DFT results

According to r²SCAN, substitutional oxygen on the nitrogen site (next to 6 Zr) in Zr4NbN5 (zirconium niobium nitride) in No. 12 (doped with 20% oxygen) has an a of 10.76 Å, a length of lattice vector b of 3.217 Å, a cell parameter along the c axis of 7.921 Å, a mean dopant–neighbour distance over the 6 closest atoms of 2.377 Å and a lattice volume change on a per-atom basis of 0.512 %. According to DFT-LDA, the (1 0 0) surface plane of beta-lithium gallate (thickness t = 8.1 Å) has an electron affinity of 4.1 eV. According to MACE-MPA-0 (machine-learned potential), Nb3As3I2Br in No. 8 (remark: doubtful: the cell and its end members may not have kept one structure) has a ΔH_mix relative to NbAsI (Cm) and NbAsBr (Cm) of 3.372 meV atom⁻¹. According to r²SCAN+D3(BJ), AgAu11In2Sn2 intermetallic in No. 139 (remark: doubtful) has a density of states within about 0.4 eV of the Fermi energy of 0.290 states/eV per atom. At the GGA-PBEsol level, Na2AgCuI4 (sodium silver copper iodide) in No. 111 shows an electron effective mass of 0.24 m0. At the PBE+D3(BJ) level, trigonal Te in P3121 shows an a of 4.361 Å and a cell parameter along the c axis of 5.924 Å. When it is measured, a = 4.457, c = 5.927 Å (hexagonal). According to GGA-PBE, Ca4SbAsSe in No. 156 has an electron effective mass of 0.83 m0. At the GGA-PBEsol level, the (11-20) surface plane of WC-type tantalum nitride (thickness t = 4.4 Å) shows an average nearest-neighbor distance ⟨d_NN⟩ of 2.103 Å, a geometric slab thickness excluding atomic radii of 2.760 Å and a minimum nearest-neighbour distance of 2.059 Å.